Simulation summary

| Formula | Space group | Functional | Result |
|---|---|---|---|
| monoclinic TiSrTeO₅ | P2₁/m | DFT-r2SCAN | total magnetic moment per atom 0.00 Bohr magnetons per atom |
| orthorhombic BiPd₂Sr | Pmmn | r²SCAN+rVV10 | mean atomic volume 23.9 A^3/atom |
| Ba3RhSe5 | C2/m | DFT-r2SCAN | mean atomic volume 30.7 A^3/atom |
| cubic SnCuFe | F-43m | DFT-r2SCAN | largest atomic magnetic moment 3.17 Bohr magnetons; saturation magnetisation μ_0M_s 0.00 T; magnitude of the spin polarization at the Fermi level 0.00 %; energy advantage of parallel spin alignment over the best alternative arrangement -119.7 meV per magnetic atom |
| rhombohedral Y₂GeTe₄ | R-3m | r²SCAN+rVV10 | E_f -1.13 eV atom⁻¹ |
| cubic In₄RhCo₃(321) | Im-3m | DFT-r2SCAN | surface energy 1.29 J/m^2 |
| cubic Al₃Si | Pm-3m | DFT-r2SCAN | mean atomic volume 15.3 A^3/atom |
| trigonal GaCr₂(10-11) | P-3m1 | r²SCAN+rVV10 | surface energy 1.83 J/m^2 |